Simulation summary

tetragonal Cu₂Ni₉Fe in P4/mmm was studied in r2SCAN meta-GGA, where its magnetisation equals 0.80 T and its spin polarisation at Fermi level equals -56 %.

Cr3MoSe8 in Pm was studied in r2SCAN+rVV10, where its states at the Fermi level per eV per atom of its element (Cr 3d) equals 0.18, its states at the Fermi level per eV per atom of its element (Mo 4d) equals 0.19 and its states at the Fermi level per eV per atom of its element (Se 4p) equals 0.060.

Within r2SCAN+rVV10, La8P3OTe4 in R-3m is found to have a unscreened plasma energy of free electrons of 2.43 eV, a least unscreened plasma energy over polarisations of 1.60 eV, a lowest plasmon of 1.62 eV, a width of clear window above plasmon of 0.00 eV, a sunlight absorbed by an opaque piece of 63 % and a daylight through a 10 nm film of 65 %.

Within HSE06 hybrid DFT, Sc2ZrMoO8 in Cmmm is found to have a computed least direct gap of 2.96 eV and a computed band gap with spin-orbit coupling of 2.92 eV.

tetragonal SnRhNiLaP in P4/nmm was studied in r2SCAN meta-GGA, where its electrons per atom (filled shells, P 3p) equals 3.8 and its band centre from the Fermi level (filled shells, P 3p) equals -4.15 eV.

Within r2SCAN meta-GGA, monoclinic NpCd₂CuO₆ in C2/m is found to have a hole mass (at 4° from c) of 2.7 m_e, a hole mass (along b) of 3.2 m_e and a hole mass (at 4° from the normal to the bc plane) of 13 m_e.

Within r2SCAN meta-GGA, monoclinic ScAg₂YS₄ in P2/m is found to have a field gradient Vzz (Y) of 2.88 ×10²¹ V/m², a field gradient's asymmetry (Y) of 0.27, a field gradient Vzz (Sc) of 1.04 ×10²¹ V/m², a field gradient's asymmetry (Sc) of 0.76, a quadrupole coupling size (Sc) of 5.53 MHz and a highest NQR line (Sc) of 1.11 MHz.

Cs4La3SmSe8 in R-3m was studied in r2SCAN+rVV10, where its electron mass (in the ab plane) equals 0.59 m_e and its electron mass (along c) equals 0.67 m_e.